DFT results

- alpha-Al2O3 in R-3c, -3.6% biaxial strain in the (0001) plane: DFT (PBE) softest optical mode frequency at q = 0 (negative if unstable) 306.0 1/cm, average high-frequency dielectric constant 3.192 [experimental value: unstrained Al2O3 (sapphire, R-3c): electronic permittivity 3.071 (single crystal, extrapolated from visible refractive index, refractive index dispersion)]
- rhombohedral SrSc₂SnO₆ in No. 155: rigid-ion Morse (force field) softest optical mode frequency at q = 0 (negative if unstable) -184.3 1/cm